At the harmonic transition-state theory on r²SCAN+rVV10//rev-vdW-DF2 level, the reaction CoCp(CO)* → Co(CO)* + (Cp)* on Co(0001) (remark: the same calculation in rev-vdW-DF2 missed its lab check on barriers; a ligand is bound by another atom than usual; the saddle has no imaginary mode on a rigid slab; its magnetic state may differ from rev-vdW-DF2's; the barrier may be far too high, as the path may not begin at the reactant's lowest pose) shows a log10 k_b (s⁻¹ per site, unit coverages) at 300 °C of 10.0.
At the harmonic transition-state theory on optB88-vdW//rev-vdW-DF2 level, the reaction Cu(acac)* → Cu(CH3C(O)CHC(CH2)O)* + H* on Al/Cu-terminated θ-CuAl2(101) (acac: acetylacetonate) (remark: the same calculation in rev-vdW-DF2 missed its lab check on barriers; a lower minimum than the products' lies just after the saddle) shows a log10 k_b (s⁻¹ per site, unit coverages) at 300 °C of 5.4.
According to harmonic transition-state theory on r²SCAN+rVV10//rev-vdW-DF2, the reaction HCOOH* → CHOH* + O* on Ru(10-15) precovered with 1.8 PhEt per nm² (1.69 nm² cell, PhEt: ethylbenzene) (remark: the same calculation in rev-vdW-DF2 missed its lab check on clean surfaces' barriers) has a log10 k_b (s⁻¹ per site, unit coverages) at 300 °C of -1.1.
According to harmonic transition-state theory on RPBE//rev-vdW-DF2, NH3* + F* -> NH2* + HF* on Rh (100) has a log10 k_b (s⁻¹ per site, unit coverages) at 300 °C of 7.4.
According to harmonic transition-state theory on RPBE//rev-vdW-DF2, the reaction CH3OH* → CH3O* + H* on Mo(110) precovered with 10.7 O per nm² (1.12 nm² cell) (remark: the layer rearranges into a lower form than its reference; the layer has a lower arrangement that the search missed) has a log10 k_b (s⁻¹ per site, unit coverages) at 300 °C of -2.0.
According to harmonic transition-state theory on rev-vdW-DF2, the reaction C6H6* → cyclo[CCHCHCHCHCH]* + H* on Si-terminated Mo3Si(110) precovered with 17.7 Si per nm² (lateral cell area: 1.35 nm²) (remark: this method missed its lab check on clean surfaces' barriers; the surface itself rearranges; the layer rearranges into a lower form than its reference; the search may have missed a lower arrangement of the layer) has a log10 k_b (s⁻¹ per site, unit coverages) at 300 °C of 2.9.
According to harmonic transition-state theory on RPBE//rev-vdW-DF2, the reaction NH2* + O* → NH* + OH* on Ir(100) has a log10 k_b (s⁻¹ per site, unit coverages) at 300 °C of 11.6.
At the harmonic transition-state theory on r²SCAN+rVV10//rev-vdW-DF2 level, the reaction TiCp2* + H* → Ti(Cp)* + CpH* on Si-terminated C49-TiSi2(021) (axes a < c < b) (remark: the same calculation in rev-vdW-DF2 missed its lab check on barriers; the saddle is only one stage's, and another may be higher; DFT didn't follow the whole path) shows a log10 k_b (s⁻¹ per site, unit coverages) at 300 °C of -1.5.
According to harmonic transition-state theory on r²SCAN+rVV10//rev-vdW-DF2, SiH2Cl2* dissociation to SiHCl2* + H* on the (10-12) face of Si-terminated NbSi2 carrying 7.8 CH3 per nm² (lateral cell area: 1.53 nm²) (remark: the same calculation in rev-vdW-DF2 missed its lab check on clean surfaces' barriers; the surface itself rearranges; the layer rearranges into a higher form than its reference, and a lower one may exist; may include a further rebuilding of the surface; the barrier may be far too high, as the top wasn't joined to the reactant; no saddle, as the path falls straight to the products) has a log10 k_b (s⁻¹ per site, unit coverages) at 300 °C of 2.7.
According to harmonic transition-state theory on optB88-vdW//rev-vdW-DF2, the reaction CH3* → CH2* + H* on Al-terminated Al3Ti(110) precovered with 8.6 CH3 per nm² (1.4 nm² cell) (remark: the same calculation in rev-vdW-DF2 missed its lab check on clean surfaces' barriers; the surface itself rearranges; the layer rearranges into a lower form than its reference; an adsorbed state may be short-lived; the layer has a lower arrangement that the search missed; the layer is metastable; only an estimate, as no saddle converged; may be too fast, as any rise to the separated fragments isn't counted) has a log10 k_b (s⁻¹ per site, unit coverages) at 300 °C of 3.2.
At the harmonic transition-state theory on RPBE//rev-vdW-DF2 level, Al(CH3)3F* → Al(CH3)3* + F* on Pt(111) (remark: a bond is so stretched that an adsorbate may be little more than its pieces; a lower minimum than the products' lies just after the saddle) shows a log10 k_b (s⁻¹ per site, unit coverages) at 300 °C of 10.9.
According to harmonic transition-state theory on r²SCAN+rVV10//rev-vdW-DF2, the reaction Si3H8* → SiH3SiH2SiH2* + H* on Co/Si-terminated CoSi(100) precovered with 3.2 Me-amd per nm² (1.56 nm² cell, Me-amd: N,N'-dimethylacetamidinate) (remark: the same calculation in rev-vdW-DF2 missed its lab check on clean surfaces' barriers; the layer rearranges into a lower form than its reference; the layer has a lower arrangement that the search missed; the slab's lower magnetic state isn't used) has a log10 k_b (s⁻¹ per site, unit coverages) at 300 °C of 5.4.
At the harmonic transition-state theory on optB88-vdW//rev-vdW-DF2 level, the reaction Zr(C2H5)CpCl2* → ZrCpCl2* + C2H5* on Al-terminated D023-ZrAl3(110) (remark: the same calculation in rev-vdW-DF2 missed its lab check on barriers) shows a log10 k_b (s⁻¹ per site, unit coverages) at 300 °C of 6.8.
According to harmonic transition-state theory on rev-vdW-DF2, the reaction SiH3CH3* → CH3* + SiH3* on Si-terminated PtSi(011) (axes b < a < c) precovered with 5.1 F per nm² (lateral cell area: 1.58 nm²) (remark: this method missed its lab check on clean surfaces' barriers; the surface itself rearranges; the layer rearranges into a higher form than its reference, and a lower one may exist) has a log10 k_b (s⁻¹ per site, unit coverages) at 300 °C of -4.7.
According to harmonic transition-state theory on optB88-vdW//rev-vdW-DF2, ethylcyclopentadienyl elimination from surface-bound Al(CH3CH(CH2)CH3)2(EtCp) to Al(CH3CH(CH2)CH3)2* + EtCp* on the Al/Ru-terminated (110) surface of RuAl (remark: the same calculation in rev-vdW-DF2 missed its lab check on barriers) has a log10 k_b (s⁻¹ per site, unit coverages) at 300 °C of 8.2 and a log10 γ at 300 °C, γ = reaction probability per gas-surface collision of 0.0.
According to harmonic transition-state theory on RPBE//rev-vdW-DF2, *HCHO → *CH2 + *O on the Si/Ti-terminated Ti5Si3(0001) facet (remark: the program warned about an electronic state; an adsorbed atom has sunk below the surface) has a log10 k_b (s⁻¹ per site, unit coverages) at 300 °C of -12.6.
At the harmonic transition-state theory on RPBE//rev-vdW-DF2 level, the dissociation SiH4* → SiH3* + H* on the mixed Ru/Si-terminated RuSi(110) surface (CsCl structure) precovered with 6.2 CO per nm² (lateral cell area: 0.97 nm²) shows a log10 k_b (s⁻¹ per site, unit coverages) at 300 °C of 4.9 and a log10 γ (reaction probability per gas-phase collision with the surface, no blocking by the layer, 300 °C) of -8.8.
At the harmonic transition-state theory on r²SCAN+rVV10//rev-vdW-DF2 level, dissociation of adsorbed AlClI3 into AlI3* and Cl* on Al-terminated NiAl(100) (remark: the same calculation in rev-vdW-DF2 missed its lab check on barriers) shows a log10 k_b (s⁻¹ per site, unit coverages) at 300 °C of 11.1.
At the harmonic transition-state theory on RPBE//rev-vdW-DF2 level, the reaction SiH2I2* → SiHI2* + H* on Si-terminated tetragonal WSi2(112) precovered with 6.4 CH per nm² (1.24 nm² cell) (remark: the surface itself rearranges; the layer rearranges into a higher form than its reference, and a lower one may exist; the saddle is mainly another motion than the bond's breaking) shows a log10 k_b (s⁻¹ per site, unit coverages) at 300 °C of -0.5.
At the harmonic transition-state theory on RPBE//rev-vdW-DF2 level, the reaction Al(CH3)I* → Al(CH3)* + I* on Cu(111) shows a log10 k_b (s⁻¹ per site, unit coverages) at 300 °C of 10.9.
According to harmonic transition-state theory on optB88-vdW//rev-vdW-DF2, adsorbed SiH3CH3 splitting into adsorbed CH3 and adsorbed SiH3 on the Si-terminated (111) facet of CoSi2, precovered with 6.3 CH2CHCH2 nm⁻² (lateral cell area: 1.12 nm²) (remark: the same calculation in rev-vdW-DF2 missed its lab check on clean surfaces' barriers; the surface itself rearranges; the layer rearranges into a higher form than its reference, and a lower one may exist; the barrier may be too high, as the path starts above the reactants' lowest state; a structure isn't fully relaxed; the search may have missed a lower arrangement of the layer; the barrier may be too low, as DFT didn't follow the whole path) has a log10 k_b (s⁻¹ per site, unit coverages) at 300 °C of -7.3.
At the harmonic transition-state theory on RPBE//rev-vdW-DF2 level, the reaction H2O* + I* → HI* + OH* on Si-terminated HfSi(210) (axes b < c < a) shows a log10 k_b (s⁻¹ per site, unit coverages) at 300 °C of 9.7.